DFT results

[HSE06 hybrid DFT] Si dangling bond (three C back-bonds) near the nitrided SiO2/4H-SiC(0001) and (000-1) interfaces, 0.7 Å into the 4H-SiC from interface 1, the Si face, (0001), of 4H-SiC against nitrided SiO2, total charge 0, reaction: Si-H + H′2 → Si-H′ + HH′ (remark: one path at one site in one model; this method missed its lab check): initial-state energy relative to the isolated neutral passivated site and gas-phase H2 = 0.38 eV, saddle-point energy measured from the neutral passivated site and a gas-phase H2 molecule at infinite separation = 2.79 eV, energy of the final state with respect to the neutral passivated site alone and a free H2 molecule = 0.38 eV
[HISS] Si(001)/Si4O5N2 system, Si dangling bond (backed by three Si, a model of the Pb1 centre) near the interface, 1.0 Å into the Si from interface 2, total charge 0, reaction: Si-H + H′2 → Si-H′ + HH′ (remark: one path at one site in one model; the same calculation in HSE06 missed its lab check): initial-state energy relative to the isolated neutral passivated site and gas-phase H2 = 0.44 eV, saddle-point energy measured from the neutral passivated site and a gas-phase H2 molecule at infinite separation = 4.05 eV, energy of the final state with respect to the neutral passivated site alone and a free H2 molecule = 0.44 eV
[HISS] an N dangling bond (backed by two Si) near the interface of nitrided SiO2 on Si(001), 1.9 Å into the amorphous SiO2 from interface 2, total charge 0, reaction: N-H + H′2 → N-H′ + HH′ (remark: one path at one site in one model; the same calculation in HSE06 missed its lab check): initial-state energy relative to the isolated neutral passivated site and gas-phase H2 = 0.05 eV, saddle-point energy measured from the neutral passivated site and a gas-phase H2 molecule at infinite separation = 3.86 eV, energy of the final state with respect to the neutral passivated site alone and a free H2 molecule = 0.05 eV
[r²SCAN+rVV10] N dangling bond (backed by two Si) near the interface of Si3N4 on the polar faces of GaN, 2.7 Å into the amorphous Si3N4 from interface 1, the Ga face, (0001), of GaN against Si3N4, total charge 0, reaction: N-H + H′2 → N-H′ + HH′ (remark: one path at one site in one model; the bonds that change differ from those named; not checked against measurements): initial-state energy relative to the isolated neutral passivated site and gas-phase H2 = 1.79 eV, energy of the final state with respect to the neutral passivated site alone and a free H2 molecule = 0.70 eV